LaRh2Si2N [I4/mmm], P substituting for N, 1 in 5 / N12 / density of states within about 0.4 eV of the Fermi level 0.440 states/eV per atom
α-Ti, Co_Ti, 1 in 36 / BEEF-vdW / substitution energy 0.35 eV
FrCuO2 [Cmcm], (100) surface, 8.2 Å film / DFT-r2SCAN / ionization energy 3.74 eV
ramsdellite TiO2 [No. 62], Li_Ti, 1 in 8 / DFT-PBEsol / net spin moment of the cell 3 μB / largest spin moment on one atom 0.897 μB